First-principles data

| crystal | space group | system | functional | remark | result | measured |
|---|---|---|---|---|---|---|
| orthorhombic LaGaO3 | - | nitrogen at the oxygen position (N_{O}), Wyckoff position 8d at (0.23, 0.54, 0.73) | r²SCAN with HSE06 band edges | - | charge-state transition level (-/0) referenced to the VBM 2.06 eV; charge-state transition level (-/0) under the CBM 3.35 eV | - |
| monoclinic Al4 O7 Sr1 | C2/c | (110) surface plane, top layer AlO, then O | r2SCAN | - | energy of filled surface states above the top of the valence band 0.62 eV; E_CBM − E_SS (lowest unoccupied surface state) 0.48 eV; directionally averaged tensile surface stress 0.2 N/m | - |
| Ca(OH)Cl | P63mc | F on O's site, in the growth that favours it most | r²SCAN with HSE06 band edges | - | energy of defect formation with the Fermi level at the gap centre 2.05 eV | - |
| trigonal P2 Sr1 Zn2 | P-3m1 | (10-12) surface plane, top layer P, then Zn | r2SCAN | - | perpendicular relaxation of the outermost phosphorus atoms away from the slab's central plane -0.03 Å | - |
| monoclinic B3 Ca4 La1 O10 | Cm | zirconium at the lanthanum position (Zr_{La}) | DD-RSH-CAM | - | charge-state transition level (3-/2-) referenced to the VBM 7.55 eV; charge-state transition level (3-/2-) under the CBM 0.51 eV | - |
| orthorhombic Ba1 O3 Pu1 | Pnma | (100) surface plane, top layer 2 O, then BaO, from the bulk band edges | r2SCAN | - | electron affinity χ 3.05 eV | - |
| hexagonal Ga1 La3 Se7 Zn1 | P6_3 | nitrogen at the selenium position (N_{Se}), Wyckoff position 2b at (1/3, 2/3, 0.21) | DD-RSH-CAM | further charges may be stable | charge-state transition level (-/2+) referenced to the VBM 0.12 eV; charge-state transition level (-/2+) under the CBM 2.57 eV | - |
| orthorhombic K2 Te3 | Pnma | (100) surface plane, top layer Te, then K2Te, from the bulk band edges | HSE06 | - | VBM depth below vacuum 5.19 eV | - |
| triclinic B2 Mo1 O9 Pr2 | P-1 | zirconium at the praseodymium position (Zr_{Pr}), 2i position, fractional coordinates 0.34, 0.29, 0.95 | HSE06 | further charges may be stable; 4f levels left out | charge-state transition level (0/+) referenced to the VBM 4.00 eV; charge-state transition level (0/+) under the CBM 0.73 eV | - |
| monoclinic As1 F1 S1 | P2_1/m | chlorine at the sulfur position (Cl_{S}) | r²SCAN+rVV10 with HSE06 band edges | - | ZPL energy for hole capture by the -1 charge state 2.15 eV; E_rel (h⁺ capture at q = -1) 0.75 eV; mean phonon energy ħω for hole capture at q = -1 23 meV; lower-bound Huang-Rhys factor for capture of a hole by the defect with charge -1 32.2; classical hole capture barrier from the configuration coordinate diagram (initial charge -1) 0.65 eV; emission peak energy for radiative hole capture in charge state -1 1.40 eV | - |
| hexagonal Cu1 P1 Sr1 | P6_3/mmc | (0001) surface plane, top layer half a layer of Sr, then CuP | r2SCAN | - | specific surface energy 1.16 J/m2 | - |
| tetragonal Ba4 O10 Sn3 | I4/mmm | nitrogen at the oxygen position (N_{O}), 4c lattice site at (0, 0.5, 0) in reduced coordinates | HSE06 | - | charge-state transition level (0/+) referenced to the VBM 1.20 eV; charge-state transition level (0/+) under the CBM 1.93 eV; charge-state transition level (-/0) referenced to the VBM 2.21 eV; charge-state transition level (-/0) under the CBM 0.91 eV | - |
| trigonal Mg2 Rh3 Te1 | P-3m1 | (0001) surface plane, top layer half a layer of Te, then Rh | r2SCAN | - | work function Φ 4.48 eV | - |
| hexagonal As1 Pd1 Sr1 | P6_3/mmc | (10-10) surface plane, top layer As (out of PdAs), then Pd (out of PdAs) and 2 Sr | r2SCAN | - | perpendicular relaxation of the outermost arsenic atoms away from the slab's central plane -0.19 Å | - |
| tetragonal Cl2 Cu2 O5 Te2 | P-4 | (001) surface plane, top layer Cu2O2, then 2 Cl | r2SCAN | - | E_CBM − E_SS (lowest unoccupied surface state) 0.30 eV; directionally averaged tensile surface stress 0.1 N/m | - |
| Cu2CdSnSe2S2 | C2 | Sn vacancy, in the growth that favours it most | r²SCAN with HSE06 band edges | further charges may be stable | E_f(q = -4, E_F = E_VBM) 7.35 eV | - |
| YAB (YAl3(BO3)4) | - | boron-on-aluminum antisite (B_{Al}) | r²SCAN with HSE06 band edges | further charges may be stable | charge-state transition level (-/0) referenced to the VBM 6.31 eV; charge-state transition level (-/0) under the CBM 1.05 eV; charge-state transition level (2-/-) referenced to the VBM 6.57 eV; charge-state transition level (2-/-) under the CBM 0.80 eV | - |
| L12 CuAu3 | - | (110) surface plane, top layer half a layer of Au, then CuAu | r2SCAN | - | directionally averaged tensile surface stress 1.7 N/m | - |
| tetragonal YOF | P4/nmm | Zr on Y's site | r²SCAN with HSE06 band edges | - | luminescence band width at room temperature for capture of a hole by the defect with charge 0 0.73 eV | - |
| β-PtI2 | P21/c | - | r²SCAN+rVV10 | - | formation energy from the elements -0.17 eV per atom | PtI2 (phase not stated): formation enthalpy = -16.7 kJ/mol (298 K) |
| rutile GeO2 | - | (100) surface plane, top layer O, then Ge, from the bulk band edges | HSE06 | - | electron affinity χ 5.83 eV | - |
| Li2MoO4 | R-3 | (10-11) surface, ending in O over Li, Mo, O, Li (out of LiO) and 2 O, from the bulk band edges | HSE06 | - | VBM depth below vacuum 9.16 eV | - |
| hexagonal As2 Co1 Zr6 | P-62m | (11-20) surface plane, top layer Zr, then 2 Zr and, on the other side, top layer 2 Zr, then CoAs2 | r2SCAN | - | γ_avg 1.65 J/m2; mean tensile surface stress averaged over in-plane directions 1.6 N/m | - |
| CoPt2Te6 | C2/m | - | r²SCAN+rVV10 | - | calculated monolayer bandgap E_g 0.00 eV | - |
| orthorhombic Au1 K2 P1 | Cmcm | - | r²SCAN+rVV10 with HSE06 band edges | - | p-type pinning energy E_pin(p) − E_VBM -0.59 eV; n-type doping limit (E_CBM − E_F) -0.41 eV | - |
| rhombohedral ordered Sr0.5Ca0.5F2 | R-3m | self-trapped hole polaron | r2SCAN | - | polaron binding energy 2.08 eV; energy level above the valence band maximum 4.95 eV; distortion energy E_dist 2.87 eV; hopping barrier 0.39 eV | - |
| triclinic Cs3 In1 P2 | P-1 | (001) surface plane, top layer Cs, then Cs and Cs, from the bulk band edges | HSE06 | - | electron affinity χ 0.64 eV | - |
| ScRu2 | P63/mmc | Ru and Sc on each other's sites, charge: 0 | r2SCAN | - | antisite pair formation energy (nearby sites) 2.26 eV | - |
| monoclinic Al4 O15 Sc2 Sr6 | C2 | (201) surface plane, top layer half a layer of SrO, then SrAlO | r2SCAN | - | perpendicular relaxation of the outermost strontium atoms away from the slab's central plane -0.03 Å; perpendicular relaxation of the outermost oxygen atoms away from the slab's central plane -0.03 Å | - |
| orpiment (As2S3) | - | tin at the arsenic position (Sn_{As}), on the 4e position, fractional coordinates 0.38, 0.18, 0.01 | r²SCAN+rVV10 with HSE06 band edges | - | unpaired-spin count for q = +1 0.00; unpaired-spin count for q = 0 1; unpaired-spin count for q = -1 0.00 | - |
| β-Ga2O3 | - | tin at the gallium position next to magnesium at the gallium position (Sn_{Ga}–Mg_{Ga}) | HSE06 | - | binding energy of the complex (Fermi level at the host's own trapped hole's level, isolated defects minus complex) 0.03 eV; binding energy of the complex (E_F = E_v + E_g/2, isolated defects minus complex) 0.48 eV; binding energy of the complex (n-type limit, E_F = E_c, isolated defects minus complex) 0.48 eV; binding energy of the complex (neutral defects, isolated defects minus complex) 3.87 eV | - |
| orthorhombic Hg1 S3 Zn2 | Fdd2 | Hg–Zn antisite pair, charge: 0 | r2SCAN | - | antisite pair formation energy (nearby sites) 0.00 eV | - |